| Crystal | Symmetry | expt. | Functional | Remark | Result |
|---|---|---|---|---|---|
| K3YF6 | P21/c | - | r2SCAN+rVV10 | - | frequency of the highest optical mode at Γ with LO–TO splitting 477 1/cm |
| spinel LiTi2O4 | Fd-3m | - | r2SCAN+U | the same as without the splitting, since it is a metal in r²SCAN+U | frequency of the highest optical mode at Γ with LO–TO splitting 637 1/cm |
| V2AlC MAX phase | P63/mmc | - | revPBE+D3 | the same as without the splitting, since it is a metal in revPBE+D3 | frequency of the highest optical mode at Γ with LO–TO splitting 734 1/cm |
| Nb$_2$CAs MAX phase | - | - | B3LYP | the same as without the splitting, since it is a metal in B3LYP | frequency of the highest optical mode at Γ with LO–TO splitting 585 1/cm |
| sylvanite AgAuTe$_4$ | - | - | DFT (LDA) | the same as without the splitting, since it is a metal in LDA | frequency of the highest optical mode at Γ with LO–TO splitting 171 1/cm |
| cubic BAs | - | zone-centre LO phonon 714 cm⁻¹ (zinc blende, Raman scattering) | DFT (LDA) | - | frequency of the highest optical mode at Γ with LO–TO splitting 705 1/cm; LO phonon frequency at Γ 705 1/cm |
| rutile MgF2 | P42/mnm | - | DFT-r2SCAN | - | frequency of the highest optical mode at Γ with LO–TO splitting 628 1/cm |
| AlSb | - | zone-centre LO phonon 42.1 meV (single crystal, 300 K, p-type, infrared reflectivity) | r2SCAN+rVV10 | - | frequency of the highest optical mode at Γ with LO–TO splitting 337 1/cm; LO phonon frequency at Γ 337 1/cm |
| hexagonal MgB$_2$ | - | - | PBE0 | the same as without the splitting, since it is a metal in PBE0 | frequency of the highest optical mode at Γ with LO–TO splitting 744 1/cm |
| Ta$_4$AlC$_3$ MAX phase | - | - | B3LYP | the same as without the splitting, since it is a metal in B3LYP | frequency of the highest optical mode at Γ with LO–TO splitting 697 1/cm |
| alpha-Ti$_3$AlC$_2$ | - | - | HSEsol | the same as without the splitting, since it is a metal in HSEsol | frequency of the highest optical mode at Γ with LO–TO splitting 706 1/cm |
| galena (PbS) | - | zone-centre LO phonon 212 cm⁻¹ (single crystal, 298 K, infrared reflectivity oscillator fit) | r2SCAN+D3 | - | frequency of the highest optical mode at Γ with LO–TO splitting 224 1/cm; LO phonon frequency at Γ 224 1/cm |
| H-phase Ti$_2$AlC | - | - | revPBE | the same as without the splitting, since it is a metal in revPBE | frequency of the highest optical mode at Γ with LO–TO splitting 632 1/cm |
| wurtzite CdS | P63mc | zone-centre LO phonon 304 cm⁻¹ (wurtzite, A1) | DFT-PBE | - | frequency of the highest optical mode at Γ with LO–TO splitting 280 1/cm |
| B1 MgS | - | zone-centre LO phonon 430 cm⁻¹ (NaCl type) | B3LYP | - | frequency of the highest optical mode at Γ with LO–TO splitting 396 1/cm; LO phonon frequency at Γ 396 1/cm |
| KLuW2O8 | C2/c | - | PBE+U | - | frequency of the highest optical mode at Γ with LO–TO splitting 904 1/cm |
| KEuGeS$_4$ | P2$_1$, #4 | - | vdW-DF-cx | the same as without the splitting, since it is a metal in vdW-DF-cx | frequency of the highest optical mode at Γ with LO–TO splitting 399 1/cm |
| K$_3$GdF$_6$ | P2$_1$/c, #14 | - | PBEsol, harmonic, on the crystal relaxed again in that | - | frequency of the highest optical mode at Γ with LO–TO splitting 453 1/cm |
| cubic CdF$_2$ | - | zone-centre LO phonon 404 cm⁻¹ (fluorite, 298 K) | r2SCAN+rVV10 | - | frequency of the highest optical mode at Γ with LO–TO splitting 394 1/cm; LO phonon frequency at Γ 394 1/cm |
| α-Mg | - | - | PBE+D3 | the same as without the splitting, since it has no polar mode | frequency of the highest optical mode at Γ with LO–TO splitting 273 1/cm |
| rock-salt EuSe | Fm$\bar{3}$m, #225 | zone-centre LO phonon 176 cm⁻¹ (cubic, 4.2 K, Raman scattering) | r2SCAN+rVV10 | the same as without the splitting, since it is a metal in r²SCAN+rVV10 | frequency of the highest optical mode at Γ with LO–TO splitting 141 1/cm |
| tetragonal ErPO$_4$ | - | - | r2SCAN+D4 | - | frequency of the highest optical mode at Γ with LO–TO splitting 1197 1/cm |
| CoTiO$_3$ | R$\bar{3}$, #148 | - | DFT-r2SCAN | with HSE06's ε∞ | frequency of the highest optical mode at Γ with LO–TO splitting 777 1/cm |
| Cu2ZnSnSe4 | I-42m | - | rVV10 | the same as without the splitting, since it is a metal in rVV10 | frequency of the highest optical mode at Γ with LO–TO splitting 208 1/cm |
| rutile-type RuO$_2$ | - | - | SCAN | the same as without the splitting, since it is a metal in SCAN | frequency of the highest optical mode at Γ with LO–TO splitting 721 1/cm |
| spinel ZnMn$_2$O$_4$ | - | - | HSE06+D3 | - | frequency of the highest optical mode at Γ with LO–TO splitting 752 1/cm |
| Nb$_2$AlC MAX phase | - | - | r2SCAN, harmonic | the same as without the splitting, since it is a metal in r²SCAN | frequency of the highest optical mode at Γ with LO–TO splitting 634 1/cm |
| xenotime-type ScPO$_4$ | - | - | RPBE | - | frequency of the highest optical mode at Γ with LO–TO splitting 1130 1/cm |
| rock-salt RbI | Fm$\bar{3}$m, #225 | zone-centre LO phonon 106 cm⁻¹ (at 77 or 295 K) | BLYP | - | frequency of the highest optical mode at Γ with LO–TO splitting 88.9 1/cm; LO phonon frequency at Γ 88.9 1/cm |
| cubic BaF$_2$ | - | zone-centre LO phonon 319 cm⁻¹ (fluorite) | DFT-PBE | - | frequency of the highest optical mode at Γ with LO–TO splitting 323 1/cm; LO phonon frequency at Γ 323 1/cm |
| wolframite-type MgWO4 | P2/c | - | r2SCAN0 | - | frequency of the highest optical mode at Γ with LO–TO splitting 968 1/cm |
| Ba2CuTeO6 | C2/m | - | r2SCAN+D3 | with HSE06's ε∞ | frequency of the highest optical mode at Γ with LO–TO splitting 732 1/cm |